First-principles data

## Al2OSc6 (Fm-3m, cubic), Se_{O} center, substituted fraction x = 1/4
HSE06 results
remark: doubtful: it includes the strain energy of another functional's geometry
substitution energy: 4.5 eV

## CaMg6O8V (P4/mmm, tetragonal), Va_{Mg}^0 center (site 1 of 3), 32-atom supercell, referenced to the pure elements
r2SCAN results
remark: doubtful: the run may have ended in a false, metastable or unconverged electronic or spin state
formation enthalpy: 5.1 eV

## Li6Ba4TaNbN8 (C2)
PET-OMAD-S (machine-learned potential) results
VRH shear modulus G: 34.35 GPa
E_VRH: 87.53 GPa
highest Γ-point phonon frequency of the simulation cell: 816.9 1/cm
mixing energy relative to Li3Ba2TaN4 and Li3Ba2NbN4 in the C2/c structure: -0.076 meV/atom
Poisson's ratio (Voigt–Reuss–Hill average): 0.274
longitudinal wave velocity of the polycrystalline aggregate: 4.529 km/s

## Pt2Si (P31m), Pb substituting for Pt (11-fold site), 1 in 18
r2SCAN results
substitution energy: 2.3 eV

## MgZn2(001) slab (C2/c, monoclinic), 7.2 Å thick layer
r2SCAN results
specific surface energy: 0.5 J/m^2

## MgAg6Bi (P-6m2), Au substituting for Ag (site 2 of 2), 1 in 18
r2SCAN-L results
D(E) averaged from about 0.4 eV below to about 0.4 eV above EF: 0.333 states/eV per atom

## Ga5AlN3Sb3 (Cm), (010) surface, 5.6 Å film
r2SCAN+D3(BJ)+SOC results
electron affinity (EA): 4.2 eV

## Al2AsSb (Pm), neutral Al vacancy (site 3 of 6), 24-atom cell, from the pure elements
PET-OMAD-S (machine-learned potential) results
formation enthalpy: 2.3 eV

## Li3O4Ru (P2/c, monoclinic)
DD-r2SCANH results
computed largest eigenvalue gap in the neighborhood of the Fermi level: 2.659 eV
computed occupied-unoccupied gap: 2.659 eV
largest on-site spin moment: 1.700 Bohr magnetons

## GaFeN2 (P-4m2)
r2SCAN results
V/N: 11 A^3/atom

## Y5SiSe5 (C2/m), (100) surface, 6.1 Å film
HSE06 results
remark: doubtful: it includes the strain energy of another functional's geometry
specific surface energy: 1.3 J/m^2

## Ir2Ni (Immm, orthorhombic)
rev-vdW-DF2 results
D(E) averaged from about 0.2 eV below to about 0.2 eV above EF: 1.128 states/eV per atom
average vF: 3.594 10⁵ m/s

## Ba2Ge6Sr (Immm, orthorhombic), La_{Sr} center, substituted fraction x = 1/4
r2SCAN+SOC results
D(E) averaged from about 0.4 eV below to about 0.4 eV above EF: 0.264 states/eV per atom

## Fe2Hf3Ni (P4/mmm, tetragonal), Va_{Hf}^0 center (next to 8 Fe), supercell of 24 atoms
HSE12 results
D(E) averaged from about 0.4 eV below to about 0.4 eV above EF: 0.428 states/eV per atom

## O6Ta2V (P-31m, trigonal)
r2SCAN results
remark: doubtful
me*: 1.20 m0

## CaCuGaPd(11-20) slab (R3m, rhombohedral), 8.6 Å thick layer
PBEsol results
vacuum work function: 4.0 eV

## UWN4 (P4/mmm)
SCAN results
remark: doubtful: it includes the strain energy of another functional's geometry
mixing energy relative to UN2 and WN2 in the Fm-3m structure: 80.65 meV/atom

## Rh3W(311) slab (Pm-3m, cubic), 10.4 Å thick layer
HSE06 results
D(E) averaged from about 0.2 eV below to about 0.2 eV above EF: 0.568 states/eV per atom

## Ba2PdSr2 (P4/mmm, tetragonal), Va_{Pd}^0 center, 30-atom supercell, referenced to the pure elements
PBEsol results
formation enthalpy: 1.0 eV

## Mg3Pt12W (P4/mmm, tetragonal), Va_{Pt}^0 center (site 2 of 5), 32-atom supercell, referenced to the pure elements
HSE06 results
remark: doubtful: it includes the strain energy of another functional's geometry
formation enthalpy: 1.9 eV

## ordered In0.25Al0.75P0.5Sb0.5 (R3m, rhombohedral)
r2SCAN results
V/N: 26 A^3/atom

## MoFe4 (I4/m), (101) surface, 7.9 Å film
EAM (force field) results
specific surface energy: 1.9 J/m^2

## vacancy-ordered double perovskite I6PdRb2(111) slab, 12.8 Å thick layer
SCAN+rVV10 results
remark: doubtful: it includes the strain energy of another functional's geometry
specific surface energy: 0.1 J/m^2

## ordered Ge0.75Si0.25 (P2_1/m, monoclinic)
HSE06 results
unit cell dimension a: 6.861 Å
cell length b: 3.965 Å
c-axis lattice parameter: 13.01 Å
crystal density: 4.617 g/cm3
average nearest-neighbor distance ⟨dNN⟩: 2.408 Å
∠(a, c) of the conventional cell: 90.01 deg